Task: estimate the rev-vdW-DF2 result for V_Se (q = 0) (site 2 of 2) in ordered InTe0.5Se0.5 (P3m1) (32-atom host supercell, chemical potentials taken from the elemental phases).
Answer: defect formation enthalpy ΔH_f 2.48 eV

Task: estimate the PBEsol+D3(BJ) result for Sb_Al (q = 0) (site 2 of 2) in ordered Ga0.25Al0.75Sb (Pmm2) (32-atom host supercell, chemical potentials taken from the elemental phases) (remark: doubtful: it includes the strain energy of another functional's geometry).
Answer: defect formation enthalpy ΔH_f 1.45 eV

Task: estimate the HSE06 hybrid DFT result for Cu_i (q = 0) in In4Ga3N7 (R3m) (42-atom host supercell, chemical potentials taken from the elemental phases) (remark: doubtful: it includes the strain energy of another functional's geometry).
Answer: defect formation enthalpy ΔH_f 3.39 eV

Q: What does HSE06 hybrid DFT give for V_Zr (q = 0) (4-fold site) in Zr6SnBi2 (P31m) (27-atom host supercell, chemical potentials taken from the elemental phases) (remark: doubtful: it includes the strain energy of another functional's geometry)?
A: The defect formation enthalpy ΔH_f is 1.15 eV.

Q: What does DFT-LDA give for V_In (q = 0) (site 1 of 2) in Ag15In4Sn (P4/mmm) (40-atom host supercell, chemical potentials taken from the elemental phases) (remark: doubtful: it includes the strain energy of another functional's geometry)?
A: The defect formation enthalpy ΔH_f is 1.66 eV.

Q: What does AM05 give for V_Hg (q = 0) (site 1 of 2) in Cd5Hg2Se7 (P1) (28-atom host supercell, chemical potentials taken from the elemental phases) (remark: doubtful: it includes the strain energy of another functional's geometry)?
A: The defect formation enthalpy ΔH_f is 2.48 eV.

Task: estimate the HSE06 hybrid DFT result for I_i (q = 0) in RaAlO6I (P312) (27-atom host supercell, chemical potentials taken from the elemental phases) (remark: doubtful: it includes the strain energy of another functional's geometry).
Answer: defect formation enthalpy ΔH_f 4.23 eV

Q: What does DFT (PBEsol) give for Zn_Mg (q = 0) (next to 8 Mg and 4 Zn) in ordered Mg2.5Zn0.5In (C2/m) (32-atom host supercell, chemical potentials taken from the elemental phases)?
A: The defect formation enthalpy ΔH_f is -0.05 eV.